DFT results

Ni8RhIr2 in C2/m, No. 12 was studied in DFT-r2SCAN, where its absolute local spin moment on Ni including SOC equals 0.85 μB, its absolute local spin moment on Rh including SOC equals 0.88 μB, its absolute local spin moment on Ir including SOC equals 0.60 μB and its total ms (with SOC) equals 8.37 μB per formula unit.
GaOF in Fddd, No. 70 was studied in DFT-r2SCAN, where its formation energy from the elements equals -2.36 eV/atom.
MgCu4Zn2 in I4/mmm was studied in DFT-r2SCAN, where its average volume per atom equals 13.5 Å³/atom.
Within r2SCAN+U, NiCr5O9 in P-3 is found to have an E_hull of 20 meV/atom and a calculated density of 5.29 g/cc.
AgNiF3 in Cmcm, No. 63 was studied in DFT-HSE06, where its max abs(m) in Ni atomic spheres equals 1.75 μB.
Sc6Ga2N in Fm-3m, No. 225 was studied in DFT-r2SCAN, where its compression modulus equals 86 GPa.
Within DFT-r2SCAN, Gd5O4(SeO3)2Br3 in C2/m, No. 12 is found to have a Br 4p PDOS per atom integrated over occupied states of 5.5, a barycentre of the filled part of the Br 4p band referenced to the valence band edge Ev of -0.93 eV, an O 2p PDOS per atom integrated over occupied states of 4.8 and a barycentre of the filled part of the O 2p band referenced to the valence band edge Ev of -2.55 eV.
K3DyBi2Se6 in C2/m, No. 12 was studied in r2SCAN+rVV10, where its K 3p PDOS per atom integrated over occupied states equals 6.0, its barycentre of the filled part of the K 3p band referenced to the valence band edge Ev equals -13.23 eV, its Dy 5d PDOS per atom integrated over occupied states equals 1.8, its Bi 6s PDOS per atom integrated over occupied states equals 2.0, its barycentre of the filled part of the Bi 6s band referenced to the valence band edge Ev equals -9.72 eV and its Bi 6p PDOS per atom integrated over occupied states equals 2.2.
Within DFT-r2SCAN, Ag3IrCl6F2 in C2/m, No. 12 is found to have a Vzz at the F nucleus of -11.0 ×10²¹ V/m² and a quadrupole asymmetry parameter for fluorine of 0.53.
Mn2Co6C in Fm-3m was studied in DFT-r2SCAN, where its density of states at the Fermi level equals 1.16 per eV per atom.
Ta2NiTe6 in C2/m, No. 12 was studied in r2SCAN+rVV10, where its average Bader charge of Ni equals 0.09 e, its average Bader charge of Ta equals 1.36 e and its average Bader charge of Te equals -0.47 e.
Within DFT-r2SCAN, Gd3NiAlS7 in P63 is found to have a highest spin moment in any atom-centred sphere of 6.98 μB and an altermagnetic stabilisation energy, min E_other − min EAM of -0.9 meV per magnetic atom.
Within r2SCAN+rVV10, VMoS4 in P-6m2 is found to have a Vzz at the V nucleus of -5.88 ×10²¹ V/m², a quadrupole asymmetry parameter for vanadium of 0.00, a V quadrupolar coupling constant CQ (absolute value) of 7.40 MHz, a highest V NQR frequency of 1.59 MHz, a Vzz at the Mo nucleus of -7.71 ×10²¹ V/m² and a quadrupole asymmetry parameter for molybdenum of 0.00.
Within DFT-r2SCAN, Zr5Sn3Sb in P63/mcm is found to have an average volume per atom of 22.4 Å³/atom.
Sr4CaMn2O6S2 in P-4m2 was studied in DFT-r2SCAN, where its compression modulus equals 88 GPa.
Within r2SCAN+U, CoW3(PO4)6 in R3, No. 146 is found to have a magnetic moment at the Co site of 2.65 μB.
Within r2SCAN+rVV10, PdTe2O5 in C2/c, No. 15 is found to have a rigidity modulus of 29.1 GPa, a Young's modulus of 72.1 GPa, a Poisson's ratio (μ) of 0.24, a calculated density of 6.30 g/cc, a bulk modulus (K) of 44.4 GPa and an elastic anisotropy (universal index) of 0.67.
H2TeCl6 in C2/c, No. 15 was studied in r2SCAN+rVV10, where its barycentre of the filled part of the Cl 3p band referenced to the valence band edge Ev equals -2.04 eV.
C20H12B2Br2 in P21/c, No. 14 was studied in r2SCAN+rVV10 shifted to the HSE06 gap, where its static index of refraction (electronic only) equals 2.11, its electronic contribution to the dielectric constant equals 4.44, its n at 589 nm equals 2.37, its birefringence in the long-wavelength limit equals 0.619, its double refraction for 589 nm light equals 0.936 and its Abbe value equals 3.2.
La5Pb4 in Pnma, No. 62 was studied in DFT-r2SCAN, where its La 5d PDOS at EF (states/eV/La atom) equals 0.46, its La 4f PDOS at EF (states/eV/La atom) equals 0.036, its Pb 6s PDOS at EF (states/eV/Pb atom) equals 0.010 and its Pb 6p PDOS at EF (states/eV/Pb atom) equals 0.16.
Within DFT-r2SCAN, Ca2Co(CN)2 in Ibam, No. 72 is found to have a N quadrupolar coupling constant CQ (absolute value) of 1.12 MHz and a highest N NQR frequency of 0.925 MHz.
Within r2SCAN+rVV10 shifted to the HSE06 gap, Sr4PCl5 in Immm, No. 71 is found to have a static index of refraction (electronic only) of 1.90, an electronic contribution to the dielectric constant of 3.60, a n at 589 nm of 1.99, a birefringence in the long-wavelength limit of 0.047, a double refraction for 589 nm light of 0.096 and a threshold energy for direct absorption of 1 per micrometer of 2.71 eV.
Ta2Nb5Pt in I4/mmm, No. 139 was studied in DFT-r2SCAN, where its electronic density of states N(EF) with SO coupling equals 0.68 per eV per atom and its cohesive energy Ec including the spin-orbit interaction equals 6.72 eV/atom.
WMoNi2 in Pm was studied in DFT-r2SCAN, where its bare plasma frequency ωpl equals 5.39 eV, its root-mean-square Fermi velocity equals 4.05 ×10⁵ m/s, its ρ0 × λ equals 7.84 ×10⁻¹⁶ Ω m², its minimum plasma frequency equals 3.78 eV, its largest principal plasma frequency equals 7.03 eV and its product of resistivity and electron mean free path along the most favourable axis equals 5.47 ×10⁻¹⁶ Ω m².